First-principles data

[DFT-r2SCAN] a-InGaZnO4 obtained at a quenching rate of 3 K ps⁻¹, In atom (with a share of the trapped electrons; neighbours O at 2.21, 2.26, 2.39, 2.40 and 2.40 Å; nearest metal Ga at 3.07 Å; 1.78 Å from the defect) at an O vacancy (charge 0; the missing O was bonded to 3 In and 1 Zn; nearest metals Zn at 1.7 Å, In at 1.8 Å, In at 2.6 Å, In at 3.1 Å and In at 3.3 Å) (remark: a learned potential made the glass): ns(defect) − ns(no defect) within the same atom's sphere = 0.15
[HSE06 on r2SCAN geometries] a-Ga-Zn-O (cation ratio Ga:Zn = 1:1), H atom (neighbours Ga at 1.62 Å (which has 3 O), Zn at 1.93 Å (3 O); nearest O at 2.77 and 2.92 Å) at an O vacancy holding one H (charge 0; as H on metal; the missing O was bonded to 2 Ga and 1 Zn; nearest metals Zn at 1.8 Å, Ga at 1.9 Å, Ga at 2.1 Å, Zn at 3.4 Å and Ga at 3.5 Å) (remark: a learned potential made the glass; this form is never the stable one in HSE06): local s spin magnetization inside the PAW sphere = 0.016 electrons
[HSE06 on r2SCAN geometries] InGaZnO4 in the R3m structure with 11.1% W occupancy of the Ga positions (dopant density 1.4×10²¹ cm⁻³), crystal with Ga and Zn in separate layers, periodic array of neutral dopants, at the undoped r2SCAN lattice, site symmetry m, no spin-orbit coupling (remark: not checked against measurements; another form is close in energy, and other methods may prefer it): projection of the CBM state onto W = 1.2 %, conduction band edge spin splitting (minority minus majority) = 0.033 eV
[PBEsol ΔSCF on r2SCAN+rVV10 geometries] am-SiO2 with a surface OH concentration of 4.1 per nm², O atom (in a molecule with no bond to the surface; bonded to C; accepting 2 H bonds from O) of intact adsorbed HCOOH, coverage 0.69 per nm² (remark: its lab check passed, but had no case like this; one small patch, and a learned potential made the glass; the surface is metastable, as it has a lower form): EB(O 1s) (adsorbate-free surface E_vac = 0, calibrated to one experimental line) = 538.83 eV, O 1s BE shift from the substrate signal = 0.67 eV
[DFT-r2SCAN] CsCl-type ScCu, r2SCAN structure: average Fermi velocity = 5.86 ×10⁵ m/s
[HSE06 (relaxed in HSE06)] F_O in amorphous In-Ga-Zn-O (In:Ga:Zn = 2:2:1), at an O site originally bonded to In at 2.05 Å, In at 2.07 Å, In at 2.14 Å, Fermi level at the conduction band minimum, against ½F2 and ½O2 (remark: a learned potential made the glass; not checked against measurements; one site in one model): charged-state formation energy (q = +1) = -0.99 eV
[HSE06 + Boltzmann transport with a constant relaxation time] LaZn2Al2 (I4/mmm), r2SCAN structure (remark: the same calculation in r2SCAN missed its lab check on Hall coefficients for a constant mean free path; a component's sign depends on the scattering that is assumed): ordinary low-field Hall coefficient RH for B ∥ a at 295 K (negative for electrons) = 4.77 ×10⁻¹⁰ m³/C, low-field ordinary Hall coefficient RH at 295 K for B ∥ c = 0.041 ×10⁻¹⁰ m³/C, ordinary Hall coefficient R0 in the weak-field limit at 295 K, averaged over directions (negative for electron-like carriers) = 3.20 ×10⁻¹⁰ m³/C
[LDA + Kubo-Greenwood on PBEsol geometries] NiSi2 (Fm-3m), randomly placed Si atoms on Ni sites, 2.9 per 100 lattice sites, or 9% of the Ni sites, atoms at rest, averaged over directions (remark: not checked against measurements): electrical resistivity in the T → 0 limit = 39.1 μΩ cm, residual resistivity per unit defect concentration = 13 μΩ cm per % of sites
[HSE06 (relaxed in HSE06)] interstitial hydrogen in amorphous indium zinc oxide (In:Zn = 1:1), mean over sites (remark: a learned potential made the glass; not checked against measurements): lowest barrier for a single proton hop to another O in the +1 charge state = 0.71 eV
[harmonic transition-state theory on RPBE//rev-vdW-DF2] reaction Cu(acac)2* → Cu(acac)* + acac* on Al-terminated θ-CuAl2(001) precovered with 10.9 O per nm², 1.83 nm² cell, acac: acetylacetonate (remark: the layer has a lower arrangement that the search missed; the surface itself rearranges; counts from the reactant's rearranged layer; the top may be too high, as its layer is in a higher form than the reactant's; only an estimate, as no saddle converged; further bonds break past the saddle): common logarithm of the reaction probability per surface collision from the gas phase at 300 °C, layer blocking not included = -3.8
[PBEsol ΔSCF on r2SCAN+rVV10 geometries] hydroxylated m-HfO2(-111) slab with 2.3 singly coordinated and 2.3 bridge-bonded OH groups per nm² of surface, C atom (bonded to 2 H, O and C; one of 4 alike) of intact adsorbed Si(OEt)4, coverage 0.76 per nm² (remark: not checked against measurements): core-level C 1s binding-energy shift (relative to C bonded to 2 H, O and C in gaseous Si(OEt)4) = -0.68 eV
[PBEsol ΔSCF on r2SCAN+rVV10 geometries] Ir(111), with a quarter layer of O in fcc hollows (2×2), Cl atom (in Cl4Ta; bonded to Ta, and to Ir of the surface; Cl-Ta 2.79 Å, Cl-surface Ir 2.37 Å) of reacted TaCl5 (split into Cl4Ta (on Ir and O) and Cl (on Ir)), coverage 0.98 per nm² (remark: its lab check passed, but had no case like this; other products may be lower): Cl 2p3/2 core-level binding energy (CLBE, Fermi-level reference, aligned to one measured peak) = 197.73 eV
[RPBE on PBEsol geometries] Cu (Fm-3m), W on Cu's site at the 1/2⟨110⟩ edge dislocation, Burgers vector 1/2⟨110⟩, line along ⟨112⟩, glide plane (111), one defect per 8.7 Å of line (remark: the same calculation in r2SCAN missed its lab check): segregation energy to the dislocation, sign chosen so that positive means attraction = 0.09 eV
[r2SCAN+rVV10//rev-vdW-DF2] ScCp2Cl* + Al(C2H5)2* → ScCp2* + Al(C2H5)2Cl* on the Al/Sc-terminated Al3Sc(111) surface (remark: the same calculation in rev-vdW-DF2 missed its lab check; the path may rise further; only an estimate, as no saddle converged): activation energy relative to the separately adsorbed reactants = 0.53 eV
[r2SCAN on HSE06 geometries] HfZrO4 (Pc), interstitial H, polar orthorhombic phase, Hf and Zr in alternate (001) planes, charge 0, spin 1/2, about C1 symmetry, nucleus: Hf with 7 O at 2.04 to 2.31 Å and 1 H at 2.41 Å, 3.37 Å from the atom with the most spin (remark: hardly checked against measurements for such a metal; this charge is never the stable one; the isotropic part lacks core polarization): isotropic hyperfine coupling constant of ¹⁷⁷Hf = -13.4 MHz, axial part (A∥ − A_iso)/2 of the ¹⁷⁷Hf hyperfine tensor = 0.95 MHz
[ωB97X-D3(BJ)] gaseous HfCl2(NEt2)⁺, singlet, rearranged, cation of: dichloro(diethylamido)hafnium: Hirshfeld charge on Hf = 0.84 e, Hirshfeld partial charge on each chlorine atom = -0.12 e
[HSE06 on r2SCAN geometries] amorphous In-Ga-Zn-O (In:Ga:Zn = 4:2:3), O atom (bonded to 2 In and 2 Zn; 2.52 Å from the defect) at interstitial H (charge +1; as a hydroxyl; nearest metals Zn at 2.3 Å, Zn at 2.4 Å, Zn at 2.4 Å, In at 2.5 Å and Ga at 3.0 Å) (remark: such values missed their lab check; a learned potential made the glass): ¹⁷O quadrupolar coupling constant C_Q = 2.91 MHz
[ωB97M-V/SMD//B3LYP-D4 with no outer waters] aqueous conversion of [Ni(C4H5O6)(H2O)4]⁺ (octahedral, triplet, ligand bound by 1 alcohol OH and 1 carboxyl O, protonated at alcohol O, carboxyl O and coordinated alcohol O) to [Ni(C4H5O6)(H2O)5]⁺ (octahedral, triplet, ligand bound by 1 carboxyl O, protonated at alcohol O ×2 and carboxyl O), balanced by liquid water; ligand, in any protonation state: L-tartrate (remark: not checked against measurements): ΔG°(25 °C) = 4.0 kJ/mol
[RPBE//rev-vdW-DF2] the reaction Ru(acac)2(CO)2* + O* → Ru(acac)(CO)2* + CH3C(O)2CHC(CH3)O* on Ru(0001), acac: acetylacetonate (remark: this method puts whole depositions too far uphill): ΔE of reaction with adsorbates at infinite separation = 0.07 eV
[PBE0-D3(BJ)/SMD//B3LYP-D4] aqueous reaction H2O + [SiH(OH)(BH3)(SiH3)]⁻ → [Si(OH)2(BH3)(SiH3)]⁻ + H2, undissociated molecules at 1 mol/L in pure water, no explicit solvent (remark: checked against only a few measurements): ΔrG(25 °C) = -66.7 kJ/mol
[LAK on r2SCAN geometries] amorphous In-Ga-Zn oxide (In:Ga:Zn = 4:1:1), In atom (bonded to 6 O at 2.05 to 2.38 Å), defect-free, quenched sample 4 (remark: such values missed their lab check, which had only other elements; a learned potential made the glass; the sign means little, as η is near 1): ¹¹⁵In quadrupole coupling C_Q (eQV_zz/h) = -150 MHz
[r2SCAN+rVV10 on r2SCAN geometries] Ga interstitial in a-Al2O3, charge +3, Fermi level at mid-gap, mean over cells' lowest sites (remark: not checked against measurements; a learned potential made the glass): formation energy with μ_Ga = E(bulk Ga) = 1.36 eV, dissolution energy with respect to a free Ga atom = -1.67 eV
[DFT-PBEsol] the Σ3 (22-1)/(001)[1-10] asymmetric tilt grain boundary in diamond-cubic Si (remark: not checked against measurements): work of separation into two free surfaces = 2.47 J/m²
[ωB97M(2)//PBE0-D3(BJ)] gas-phase reaction Cu(acac)(C2H4) → Cu(acac) + C2H4, acac: acetylacetonato (remark: this method missed its lab check): BDE_298 = 171.6 kJ/mol
[rev-vdW-DF2] stack of two identically oriented WSe2 monolayers with an interlayer registry halfway between AbA BcB and AbA CaC, sites lettered from the bottom, anions in capitals (remark: not checked against measurements; sensitive to the choice of valence shells): E − E(AbA BcB) = 16.40 meV per unit cell, vertical distance between the nearest atomic planes of adjacent layers = 3.301 Å
[r2SCAN ΔSCF] amorphous Ga-Zn oxide (Ga:Zn = 1:2), O atom (neighbours Ga at 1.82 Å (which has 4 O), Ga at 1.89 Å (4 O), Zn at 1.93 Å (4 O); 3.48 Å from the defect) at interstitial H (charge -1; as H on metal; nearest metals Zn at 1.7 Å, Zn at 1.7 Å, Zn at 2.8 Å, Ga at 2.8 Å and Zn at 3.1 Å) (remark: not checked against measurements; a learned potential made the glass; usually not the lowest form at this charge; without the cell's charged background, about 0.2 eV higher per unit of positive charge): core-electron binding energy shift ΔCEBE of O 1s from the O mean in the defect-free film = 0.04 eV
[DFT-HSE06] zincblende GaAs, Ru_Ga defect, net spin 1 μB at charge 0 and 2 μB at charge -1 (remark: the spin is unsure): transition level ε(-1/0) measured from the VBM = 1.06 eV, transition level ε(-1/0) measured down from the CBM = 0.29 eV
[LAK] Nb5Cu4Si4 (I4/m), r2SCAN structure: (ρ₀λ)_a, constant mean free path = 32.0 ×10⁻¹⁶ Ω m², (ρ₀λ)_c, constant mean free path = 23.7 ×10⁻¹⁶ Ω m², resistivity times electron mean free path (same λ for all states, from the directional mean of the conductivity) = 28.6 ×10⁻¹⁶ Ω m²
[rev-vdW-DF2 with spin-orbit coupling] 3-layer stack of GaSe in AbbA CaaC AccA stacking, sites lettered from the bottom, anions in capitals (remark: not checked against measurements): average electrostatic potential at the atoms of layer 2 relative to those of layer 1 (layers numbered from the bottom) = 36.1 mV, average electrostatic potential at the atoms of layer 3 relative to those of layer 2 (layers numbered from the bottom) = -11.7 mV
[PBE0-D3(BJ)//ωB97X-D3(BJ)] gas-phase dissociative ionization e⁻ + Ir(OMe)2 → Ir(OMe) + OCH3⁺ (rearranged) + 2 e⁻ (remark: not checked against measurements; a ground state's spin is unsure): minimum energy thermochemically required for the reaction at 0 K = 10.85 eV
[ωB97M-V/SMD//B3LYP-D4] second transition state for H2SO4-assisted hydrolysis of the Si–N bond in the silicon nitride cluster model Si(NH2)2(OH)-NHSiH3 in aqueous solution, 3 further explicit waters, etchant at 1 mol/L, its parts already together, associative path; at this point: H transfer: Wiberg index of the scissile Si–N bond to the leaving group = 0.81, q_IAO(central Si) = 1.79 e, leaving N atom charge (IAO) = -1.18 e
[HSE06 on r2SCAN+rVV10 geometries] cubic rocksalt (B1) Ga0.75Sc0.25N with 16.7% aluminum substitution on the cation sublattice, stress-free, one quasi-random Ga28Sc12Al8N48 cell (remark: not checked against measurements): VBO vs. wurtzite phase, anion-site alignment = 0.62 eV, conduction band minimum relative to that of the wurtzite phase, anion-aligned = -0.27 eV